Simulation summary

| crystal | symmetry | case | method | remark | result |
|---|---|---|---|---|---|
| TaRu3 intermetallic | P6_3/mmc, No. 194 | - | LDA | - | electronic density of states near the Fermi level (within about 0.2 eV) 1.233 states/eV per atom |
| lithium tantalum osmium germanide LiTaOsGe | F-43m, No. 216 | - | GGA-PBEsol | - | orientationally averaged effective hole mass (harmonic average) 0.477 m_0; modulus of rigidity (Hill average) 89.93 GPa; E_VRH 235.2 GPa; elastic tensor component C11 271.3 GPa; elastic tensor component C12 170.0 GPa |
| Er2PdAg intermetallic | P4/mmm, No. 123 | - | PET-OMat-S (machine-learned potential) | - | elastic tensor component C44 34.77 GPa; ν_VRH 0.338; polycrystalline longitudinal sound velocity 3.347 km s⁻¹; vt (polycrystal) 1.655 km s⁻¹; ΘD (elastic) 196.7 K |
| Hf3TiN3 | R3m | - | SevenNet-0 (machine-learned potential) | without LO-TO splitting | highest Γ-point phonon frequency 565 1/cm |
| BaZnTe2O7 | Ama2, No. 40 | under 2.5 GPa pressure | r2SCAN+D3(BJ)-ATM | - | calculated minimum direct band gap 2.486 eV |
| CaYNO | P4/mmm, No. 123 | - | HSE06 | - | enthalpy of formation -2.41 eV per atom |
| Sn3SiO8 | R-3 | - | HSE06 | doubtful: it includes the strain energy of another functional's geometry | enthalpy of formation -1.75 eV per atom |
| Zn2Hg2SeS3 | P1, No. 1 | keeping the Zn2Cd2SeS3 lattice | GGA-PBEsol | - | lowest optical phonon frequency at Γ (imaginary shown as negative) 26.46 1/cm |
| TaNbW8Mo2 | Cm | - | PET-OMAD-S (machine-learned potential) | - | cell volume per atom 15.9 Å³/atom |
| PtSe2I6 | P-1, No. 2 | - | rVV10 | - | lowest optical phonon frequency at Γ (imaginary shown as negative) 22.60 1/cm |
| Pb2GeSi | I212121 | - | r²SCAN | - | enthalpy of formation 0.27 eV per atom |
| SnGeSeTe | P2_1/m, No. 11 | - | r2SCAN+rVV10 | - | mean nearest-neighbour (NN) distance of germanium for a coordination number of 3 2.677 Å |